{"compound": "nitrogen vacancy near the interface of (0001)-oriented GaN with Al2SiO5", "system": "3.5 Å inside GaN from its N-polar (000-1) interface with Al2SiO5 (interface 2), bonded to 4 Ga", "method": "HSE06", "remark": "one site in one model; one charge is only metastable; this method missed its lab check", "+1/-1 CTL referenced to the VBM of amorphous Al2SiO5 [eV]": 4.21, "conduction band minimum of amorphous Al2SiO5 minus the (+1/-1) charge transition level [eV]": 1.51}